strontium yttrium oxide [Cmcm, #63], temperature: 300, mass of: Y, mass: 300.0 by Boltzmann equation in r²SCAN, with Y's mass set to 300 → relative coherence contribution to the lattice thermal conductivity at 300 K (BTE, r2SCAN, one element's mass changed) 4.17 %, four-phonon scattering fraction for heat-carrying modes at 300 K from the Boltzmann transport equation with r2SCAN and an altered atomic mass for one element 8.6 %, mean free path above which phonons carry half of the heat at 300 K (Boltzmann transport equation, r²SCAN, altered mass for one element) 23.9 nm, BTE-calculated LTC along the a axis at 300 K using r2SCAN with one element assigned a different mass 9.58 W/m·K, r2SCAN lattice thermal conductivity κ_lat in the b direction at 300 K from the Boltzmann transport equation with one element's mass altered 5.18 W/m·K, phonon thermal conductivity in the c direction at 300 K from the BTE with r2SCAN force constants and one element assigned a different mass 4.51 W/m·K
K2HgSnSe4 [I-42m], temperature: 300, mass of: K, mass: 85.5 by Boltzmann equation in r²SCAN, with K's mass set to 85.5 → relative coherence contribution to the lattice thermal conductivity at 300 K (BTE, r2SCAN, one element's mass changed) 16.23 %, four-phonon scattering fraction for heat-carrying modes at 300 K from the Boltzmann transport equation with r2SCAN and an altered atomic mass for one element 19.4 %, mean free path above which phonons carry half of the heat at 300 K (Boltzmann transport equation, r²SCAN, altered mass for one element) 9.1 nm, BTE-calculated LTC along the a axis at 300 K using r2SCAN with one element assigned a different mass 0.42 W/m·K, r2SCAN lattice thermal conductivity κ_lat in the b direction at 300 K from the Boltzmann transport equation with one element's mass altered 0.42 W/m·K, phonon thermal conductivity in the c direction at 300 K from the BTE with r2SCAN force constants and one element assigned a different mass 0.97 W/m·K
Zn3BeS4 [R3m], temperature: 300, grain: 20, mass of: Be, mass: 65.4 by Boltzmann equation in r²SCAN, with Be's mass set to 65.4 → relative coherence contribution to the lattice thermal conductivity at 300 K (BTE, r2SCAN, one element's mass changed) 2.31 %, four-phonon scattering fraction for heat-carrying modes at 300 K from the Boltzmann transport equation with r2SCAN and an altered atomic mass for one element 10.2 %, mean free path above which phonons carry half of the heat at 300 K (Boltzmann transport equation, r²SCAN, altered mass for one element) 104.7 nm, BTE-calculated LTC along the a axis at 300 K using r2SCAN with one element assigned a different mass 13.70 W/m·K, r2SCAN lattice thermal conductivity κ_lat in the b direction at 300 K from the Boltzmann transport equation with one element's mass altered 13.70 W/m·K, phonon thermal conductivity in the c direction at 300 K from the BTE with r2SCAN force constants and one element assigned a different mass 15.89 W/m·K
ordered Mg0.5Hg0.25Cd0.25Se [I-42m, #121], temperature: 300, grain: 50, mass of: Cd, mass: 65.4 by Boltzmann equation in r²SCAN+rVV10, with Cd's mass set to 65.4 → relative coherence contribution to the lattice thermal conductivity at 300 K (BTE, r2SCAN, one element's mass changed) 5.79 %, four-phonon scattering fraction for heat-carrying modes at 300 K from the Boltzmann transport equation with r2SCAN and an altered atomic mass for one element 27.3 %, mean free path above which phonons carry half of the heat at 300 K (Boltzmann transport equation, r²SCAN, altered mass for one element) 19.0 nm, BTE-calculated LTC along the a axis at 300 K using r2SCAN with one element assigned a different mass 2.14 W/m·K, r2SCAN lattice thermal conductivity κ_lat in the b direction at 300 K from the Boltzmann transport equation with one element's mass altered 2.14 W/m·K, phonon thermal conductivity in the c direction at 300 K from the BTE with r2SCAN force constants and one element assigned a different mass 1.45 W/m·K
layered α-lithium aluminum oxide, temperature: 300, mass of: Li, mass: 1.0 by Boltzmann equation in r²SCAN, with Li's mass set to 1 → relative coherence contribution to the lattice thermal conductivity at 300 K (BTE, r2SCAN, one element's mass changed) 0.45 %, four-phonon scattering fraction for heat-carrying modes at 300 K from the Boltzmann transport equation with r2SCAN and an altered atomic mass for one element 5.7 %, mean free path above which phonons carry half of the heat at 300 K (Boltzmann transport equation, r²SCAN, altered mass for one element) 34.2 nm, BTE-calculated LTC along the a axis at 300 K using r2SCAN with one element assigned a different mass 64.36 W/m·K, r2SCAN lattice thermal conductivity κ_lat in the b direction at 300 K from the Boltzmann transport equation with one element's mass altered 64.36 W/m·K, phonon thermal conductivity in the c direction at 300 K from the BTE with r2SCAN force constants and one element assigned a different mass 24.71 W/m·K
ordered MgSn0.5Ge0.5N2 [I-42m, #121], temperature: 300, mass of: Ge, mass: 28.1 by Boltzmann equation in r²SCAN, with Ge's mass set to 28.1 → relative coherence contribution to the lattice thermal conductivity at 300 K (BTE, r2SCAN, one element's mass changed) 0.27 %, four-phonon scattering fraction for heat-carrying modes at 300 K from the Boltzmann transport equation with r2SCAN and an altered atomic mass for one element 1.8 %, mean free path above which phonons carry half of the heat at 300 K (Boltzmann transport equation, r²SCAN, altered mass for one element) 242.8 nm, BTE-calculated LTC along the a axis at 300 K using r2SCAN with one element assigned a different mass 56.71 W/m·K, r2SCAN lattice thermal conductivity κ_lat in the b direction at 300 K from the Boltzmann transport equation with one element's mass altered 56.71 W/m·K, phonon thermal conductivity in the c direction at 300 K from the BTE with r2SCAN force constants and one element assigned a different mass 45.77 W/m·K
antifluorite sodium telluride, temperature: 300, mass of: Te, mass: 26.6 by Boltzmann equation in r²SCAN, with Te's mass set to 26.6 → relative coherence contribution to the lattice thermal conductivity at 300 K (BTE, r2SCAN, one element's mass changed) 2.25 %, four-phonon scattering fraction for heat-carrying modes at 300 K from the Boltzmann transport equation with r2SCAN and an altered atomic mass for one element 16.4 %, mean free path above which phonons carry half of the heat at 300 K (Boltzmann transport equation, r²SCAN, altered mass for one element) 19.8 nm, BTE-calculated LTC along the a axis at 300 K using r2SCAN with one element assigned a different mass 4.77 W/m·K, r2SCAN lattice thermal conductivity κ_lat in the b direction at 300 K from the Boltzmann transport equation with one element's mass altered 4.77 W/m·K, phonon thermal conductivity in the c direction at 300 K from the BTE with r2SCAN force constants and one element assigned a different mass 4.77 W/m·K
calcium zinc oxysulfide [P63mc, #186], temperature: 300, grain: 20, mass of: Ca, mass: 150.0 by Boltzmann equation in r²SCAN, with Ca's mass set to 150 → relative coherence contribution to the lattice thermal conductivity at 300 K (BTE, r2SCAN, one element's mass changed) 0.92 %, four-phonon scattering fraction for heat-carrying modes at 300 K from the Boltzmann transport equation with r2SCAN and an altered atomic mass for one element 9.7 %, mean free path above which phonons carry half of the heat at 300 K (Boltzmann transport equation, r²SCAN, altered mass for one element) 35.6 nm, BTE-calculated LTC along the a axis at 300 K using r2SCAN with one element assigned a different mass 6.92 W/m·K, r2SCAN lattice thermal conductivity κ_lat in the b direction at 300 K from the Boltzmann transport equation with one element's mass altered 6.92 W/m·K, phonon thermal conductivity in the c direction at 300 K from the BTE with r2SCAN force constants and one element assigned a different mass 5.92 W/m·K
spinel Y2MgTe4, temperature: 300, mass of: Mg, mass: 112.0 by Boltzmann equation in r²SCAN, with Mg's mass set to 112 → relative coherence contribution to the lattice thermal conductivity at 300 K (BTE, r2SCAN, one element's mass changed) 4.05 %, four-phonon scattering fraction for heat-carrying modes at 300 K from the Boltzmann transport equation with r2SCAN and an altered atomic mass for one element 11.5 %, mean free path above which phonons carry half of the heat at 300 K (Boltzmann transport equation, r²SCAN, altered mass for one element) 97.1 nm, BTE-calculated LTC along the a axis at 300 K using r2SCAN with one element assigned a different mass 3.09 W/m·K, r2SCAN lattice thermal conductivity κ_lat in the b direction at 300 K from the Boltzmann transport equation with one element's mass altered 3.09 W/m·K, phonon thermal conductivity in the c direction at 300 K from the BTE with r2SCAN force constants and one element assigned a different mass 3.09 W/m·K
chalcopyrite magnesium silicon arsenide [I-42d, #122], temperature: 300, mass of: Mg, mass: 63.5 by Boltzmann equation in r²SCAN, with Mg's mass set to 63.5 → relative coherence contribution to the lattice thermal conductivity at 300 K (BTE, r2SCAN, one element's mass changed) 1.07 %, four-phonon scattering fraction for heat-carrying modes at 300 K from the Boltzmann transport equation with r2SCAN and an altered atomic mass for one element 8.5 %, mean free path above which phonons carry half of the heat at 300 K (Boltzmann transport equation, r²SCAN, altered mass for one element) 189.1 nm, BTE-calculated LTC along the a axis at 300 K using r2SCAN with one element assigned a different mass 13.77 W/m·K, r2SCAN lattice thermal conductivity κ_lat in the b direction at 300 K from the Boltzmann transport equation with one element's mass altered 13.77 W/m·K, phonon thermal conductivity in the c direction at 300 K from the BTE with r2SCAN force constants and one element assigned a different mass 12.57 W/m·K
Cu2HgSiTe2S2 [C2, #5], temperature: 300, mass of: S, mass: 79.0 by Boltzmann equation in r²SCAN+rVV10, with S's mass set to 79 → relative coherence contribution to the lattice thermal conductivity at 300 K (BTE, r2SCAN, one element's mass changed) 6.47 %, four-phonon scattering fraction for heat-carrying modes at 300 K from the Boltzmann transport equation with r2SCAN and an altered atomic mass for one element 23.1 %, mean free path above which phonons carry half of the heat at 300 K (Boltzmann transport equation, r²SCAN, altered mass for one element) 50.2 nm, BTE-calculated LTC along the a axis at 300 K using r2SCAN with one element assigned a different mass 1.30 W/m·K, r2SCAN lattice thermal conductivity κ_lat in the b direction at 300 K from the Boltzmann transport equation with one element's mass altered 1.42 W/m·K, phonon thermal conductivity in the c direction at 300 K from the BTE with r2SCAN force constants and one element assigned a different mass 1.62 W/m·K
Ba2Cu2ThS5 [C2/m], temperature: 300, mass of: Cu, mass: 250.0 by Boltzmann equation in r²SCAN+rVV10, with Cu's mass set to 250 → relative coherence contribution to the lattice thermal conductivity at 300 K (BTE, r2SCAN, one element's mass changed) 8.81 %, four-phonon scattering fraction for heat-carrying modes at 300 K from the Boltzmann transport equation with r2SCAN and an altered atomic mass for one element 9.3 %, mean free path above which phonons carry half of the heat at 300 K (Boltzmann transport equation, r²SCAN, altered mass for one element) 28.9 nm, BTE-calculated LTC along the a axis at 300 K using r2SCAN with one element assigned a different mass 1.09 W/m·K, r2SCAN lattice thermal conductivity κ_lat in the b direction at 300 K from the Boltzmann transport equation with one element's mass altered 1.76 W/m·K, phonon thermal conductivity in the c direction at 300 K from the BTE with r2SCAN force constants and one element assigned a different mass 1.27 W/m·K
LuInO3 [Ibca, #73], temperature: 300, mass of: In, mass: 175.0 by Boltzmann equation in r²SCAN, with In's mass set to 175 → relative coherence contribution to the lattice thermal conductivity at 300 K (BTE, r2SCAN, one element's mass changed) 6.57 %, four-phonon scattering fraction for heat-carrying modes at 300 K from the Boltzmann transport equation with r2SCAN and an altered atomic mass for one element 3.3 %, mean free path above which phonons carry half of the heat at 300 K (Boltzmann transport equation, r²SCAN, altered mass for one element) 120.7 nm, BTE-calculated LTC along the a axis at 300 K using r2SCAN with one element assigned a different mass 10.95 W/m·K, r2SCAN lattice thermal conductivity κ_lat in the b direction at 300 K from the Boltzmann transport equation with one element's mass altered 10.45 W/m·K, phonon thermal conductivity in the c direction at 300 K from the BTE with r2SCAN force constants and one element assigned a different mass 10.17 W/m·K
CaTeO4 [Pbcn], temperature: 300, mass of: Ca, mass: 87.6 by Boltzmann equation in r²SCAN, with Ca's mass set to 87.6 → relative coherence contribution to the lattice thermal conductivity at 300 K (BTE, r2SCAN, one element's mass changed) 4.83 %, four-phonon scattering fraction for heat-carrying modes at 300 K from the Boltzmann transport equation with r2SCAN and an altered atomic mass for one element 3.9 %, mean free path above which phonons carry half of the heat at 300 K (Boltzmann transport equation, r²SCAN, altered mass for one element) 43.4 nm, BTE-calculated LTC along the a axis at 300 K using r2SCAN with one element assigned a different mass 4.61 W/m·K, r2SCAN lattice thermal conductivity κ_lat in the b direction at 300 K from the Boltzmann transport equation with one element's mass altered 3.43 W/m·K, phonon thermal conductivity in the c direction at 300 K from the BTE with r2SCAN force constants and one element assigned a different mass 6.96 W/m·K
AgAsO3 [R-3, #148], temperature: 300, mass of: Ag, mass: 23.0 by Boltzmann equation in r²SCAN, with Ag's mass set to 23 → relative coherence contribution to the lattice thermal conductivity at 300 K (BTE, r2SCAN, one element's mass changed) 8.68 %, four-phonon scattering fraction for heat-carrying modes at 300 K from the Boltzmann transport equation with r2SCAN and an altered atomic mass for one element 11.7 %, mean free path above which phonons carry half of the heat at 300 K (Boltzmann transport equation, r²SCAN, altered mass for one element) 18.5 nm, BTE-calculated LTC along the a axis at 300 K using r2SCAN with one element assigned a different mass 6.42 W/m·K, r2SCAN lattice thermal conductivity κ_lat in the b direction at 300 K from the Boltzmann transport equation with one element's mass altered 6.42 W/m·K, phonon thermal conductivity in the c direction at 300 K from the BTE with r2SCAN force constants and one element assigned a different mass 2.34 W/m·K
BiIrS [P213, #198], temperature: 300, mass of: S, mass: 128.0 by Boltzmann equation in r²SCAN+rVV10, with S's mass set to 128 → relative coherence contribution to the lattice thermal conductivity at 300 K (BTE, r2SCAN, one element's mass changed) 0.96 %, four-phonon scattering fraction for heat-carrying modes at 300 K from the Boltzmann transport equation with r2SCAN and an altered atomic mass for one element 3.5 %, mean free path above which phonons carry half of the heat at 300 K (Boltzmann transport equation, r²SCAN, altered mass for one element) 76.4 nm, BTE-calculated LTC along the a axis at 300 K using r2SCAN with one element assigned a different mass 9.89 W/m·K, r2SCAN lattice thermal conductivity κ_lat in the b direction at 300 K from the Boltzmann transport equation with one element's mass altered 9.89 W/m·K, phonon thermal conductivity in the c direction at 300 K from the BTE with r2SCAN force constants and one element assigned a different mass 9.89 W/m·K